[r2SCAN+rVV10] NaUI4 (C2/m): b-axis hole effective mass = 2.4 m₀
[r2SCAN+rVV10] TlSn2Cl5 (I4/mcm): valence-band hole effective mass within the ab plane = 1.7 m₀, hole effective mass along the c axis = 2.3 m₀
[DFT (r2SCAN)] Pd3Se2S (P42/mbc): valence-band hole effective mass within the ab plane = 4.1 m₀, hole effective mass along the c axis = 2.5 m₀
[DFT (r2SCAN)] Ca2BiZnO5 (Cmc21): hole effective mass along the c axis = 4.8 m₀, m_h* (∥ a) = 7.1 m₀, b-axis hole effective mass = 18 m₀
[r2SCAN+U] ZnCr2(SeO3)4 (Pc): b-axis hole effective mass = 3.9 m₀, effective mass of holes along c* = 6.8 m₀
[r2SCAN+U] MnPO4 (P-1): hole effective mass at 23° from the normal to the bc plane = 2.8 m₀, hole effective mass at 17° from [1−11] = 4.3 m₀, hole effective mass at 20° from [111] = 9.0 m₀
[r2SCAN+rVV10] K3NaIn2Br6 (C2/m): hole effective mass at 4° from the a axis = 3.0 m₀, b-axis hole effective mass = 3.4 m₀, hole effective mass at 4 degrees from the direction perpendicular to the ab plane = 19 m₀
[DFT (r2SCAN)] Dy2HfS5 (Pnma): hole effective mass along the c axis = 0.52 m₀, b-axis hole effective mass = 0.79 m₀, m_h* (∥ a) = 0.99 m₀
[r2SCAN+rVV10] chalcopyrite CuAlTe2: valence-band hole effective mass within the ab plane = 0.58 m₀, hole effective mass along the c axis = 0.53 m₀
[r2SCAN+rVV10] Ba2GdAg5Se6 (C2/m): b-axis hole effective mass = 0.39 m₀, hole effective mass at 21° from [10−1] = 1.1 m₀, hole effective mass at 9° from [101] = 2.1 m₀
[DFT (r2SCAN)] Ca3WO5Cl2 (Pnma): b-axis hole effective mass = 1.2 m₀, hole effective mass along the c axis = 2.0 m₀
[r2SCAN+rVV10] C16H14I2N2 (P21/c): b-axis hole effective mass = 1.8 m₀, m_h* (4° from c) = 3.2 m₀, hole effective mass at 4° from the normal to the bc plane = 14 m₀